Calculated properties

Calculations on AlB2-type YB2 (P6/mmm) with DFT-r2SCAN yield a density of electronic states g(E) within roughly 0.4 eV on either side of the Fermi level of 0.285 states/eV per atom.
Calculations on the (010) surface of FrSeO2F (P21/m) (16.5 Å film) with rev-vdW-DF2 yield an electron affinity χ of 2.9 eV.
With DFT-PBEsol, we obtain for the (110) surface of TaTcIrAl (F-43m) (film 6.5 angstroms in thickness) a density of electronic states g(E) within roughly 0.2 eV on either side of the Fermi level of 0.802 states/eV per atom.
Calculations on Li substituting for Na in NaO4I (C2/c) (1 in 4) with SCAN (remark: doubtful: it includes the strain energy of another functional's geometry) yield an energy of substitution of 0.3 eV.
With MEAM (force field), we obtain for MnCoNi2 (I4/mmm) a wavenumber of the lowest-lying optical phonon at the Brillouin zone centre (negative if imaginary) of 197.3 cm⁻¹.
Calculations on a neutral tellurium vacancy (V_Te) in In2TeS4 (I4/m) (28-atom cell, chemical potentials of the pure elements) with SCAN (remark: doubtful: it includes the strain energy of another functional's geometry) yield a formation energy E_f of 2.3 eV.
With DFT (LDA), we obtain for Sr2NiCuP2 (P-6m2) (remark: doubtful: it includes the strain energy of another functional's geometry) a ΔEf of -0.9 eV/atom.
Calculations on a neutral arsenic vacancy (V_As) (next to 4 In) in ordered In0.75Al0.25P0.5As0.5 (P3m1) (32-atom cell, chemical potentials of the pure elements) with MACE-MPA-0 (machine-learned potential) yield a formation energy E_f of 1.8 eV.
With r²SCAN+SOC, we obtain for silicon-site gallium (Ga_Si) (site 4 of 4) in PtSi4P4 (P1) (sublattice concentration 1/16) (remark: doubtful: it includes the strain energy of another functional's geometry) an energy of substitution of -0.4 eV.
Calculations on a neutral native gold interstitial (Au_i) in AuCu5Sn5Bi (P1) (24-atom cell, chemical potentials of the pure elements) with rev-vdW-DF2 (remark: doubtful: it includes the strain energy of another functional's geometry) yield a formation energy E_f of 0.7 eV.
With DFT-r2SCAN, we obtain for the (11-20) surface of Ta2CN (P-6m2) (film 7.4 angstroms in thickness) a density of electronic states g(E) within roughly 0.2 eV on either side of the Fermi level of 0.533 states/eV per atom.
Calculations on the (100) surface of MnNi5 (Cmmm) (film 5.2 angstroms in thickness) with DFT-r2SCAN yield a density of electronic states g(E) within roughly 0.2 eV on either side of the Fermi level of 0.951 states/eV per atom, a spin polarisation of the electronic states near the Fermi level of -72.01 % and a largest local magnetic moment (spin contribution) of 4.089 μ_B.
With DFT-r2SCAN, we obtain for the (110) surface of Zr5VRu4 (P4/mmm) (film 6.8 angstroms in thickness) a magnetic moment per atom of 0.3 μ_B/atom.
Calculations on a (001) film of Pt5Ni4 (about 8 Å thick ({210} on the underlying cubic axes)) with DFT-PBEsol yield a calculated energy band gap of 0.0 eV.
Calculations on a slab model of the (110) surface of MgZr2Pt (around 12 angstroms thick, outermost magnesium swapped out for indium) with v2-sregTM yield an E_vac − EF of 4.0 eV.
Calculations on tellurium(VI) oxide (R-3c) with SCAN yield a median photon energy hν for optical transitions of 8.708 eV.
With DFT (LDA), we obtain for neutral interstitial hydrogen (H_i) in ordered In0.25Ga0.75P0.5As0.5 (P-4m2) (32-atom cell, chemical potentials of the pure elements) (remark: doubtful: it includes the strain energy of another functional's geometry) a formation energy E_f of 1.2 eV.
Calculations on CsNaCuP (P21/m) with DFT-r2SCAN yield a length of lattice vector a of 6.492 Å, a unit cell dimension b of 5.276 Å and a c of 6.736 Å.
Calculations on a neutral Pt vacancy in Ca2RhPt3 (R-3m) (24-atom cell) with DFT-HSE06 yield a density of electronic states g(E) within roughly 0.4 eV on either side of the Fermi level of 0.385 states/eV per atom.
With DFT-HSE06, we obtain for Ni3B (I-42m) a density of electronic states g(E) within roughly 0.4 eV on either side of the Fermi level of 0.454 states/eV per atom.
With optB88-vdW, we obtain for a neutral platinum vacancy (V_Pt) (next to 1 S and 5 Se) in TaPt2S2Se4 (Cm) (27-atom cell, chemical potentials of the pure elements) (remark: doubtful: it includes the strain energy of another functional's geometry) a formation energy E_f of 1.4 eV.
Calculations on a slab model of the (110) surface of V2MoPd (around 11 angstroms thick, outermost palladium swapped out for platinum) with DFT-HSE06 yield a calculated energy band gap of 0.0 eV.
With DFT (LDA), we obtain for a neutral nitrogen vacancy (V_N) (site 3 of 3) in ordered Hf0.25Ti1.75N (Imm2) (simulation box of 36 atoms) a density of electronic states g(E) within roughly 0.4 eV on either side of the Fermi level of 0.593 states/eV per atom.
Calculations on the (11-20) surface of MgScIr2Ga2 (P-3m1) (film 4.3 angstroms in thickness) with DFT-HSE06 (remark: doubtful) yield an E_vac − EF of 4.1 eV.